First-principles data

[DFT-r2SCAN] CoMnO4 (P-421m): net moment = 0.00 μB/atom
[r²SCANh] B3C2N3 (Imm2): net moment = 0.00 μB/atom
[DFT-r2SCAN] CsKTeBr4 (Pmmm): net moment = 0.00 μB/atom
[DFT-r2SCAN] La2HgO4 (C2/m): net moment = 0.00 μB/atom
[r²SCAN+U] LiMnF3 (Pm-3m): net moment = 0.00 μB/atom
[DFT-r2SCAN] RbNaPdH2 (Cmcm): net moment = 0.00 μB/atom
[r²SCAN+rVV10] Si4As2O11 (P3m1): net moment = 0.00 μB/atom
[HSEsol] RbHgP (P63/mmc): net moment = 0.00 μB/atom
[DFT-r2SCAN] ζ-Ta4C3 (R-3m): net moment = 0.00 μB/atom
[DFT-HSE06] calciborite (CaB2O4) (Pccn): net moment = 0.00 μB/atom
[DFT-r2SCAN] YFe2Ge2 (I4/mmm): net moment = 1.06 μB/atom
[r²SCANh] Sr2MgMn2P2O2 (I4/mmm): net moment = 0.00 μB/atom
[r²SCAN+U] K5Ni2F12 (R3m): net moment = 0.16 μB/atom
[DFT-PBE] Ca2NH (Fd-3m): net moment = 0.00 μB/atom
[DFT-r2SCAN] Ag4SO4 (I-42m): net moment = 0.00 μB/atom
[DFT-PBE] OsSb2 (Pnnm): net moment = 0.00 μB/atom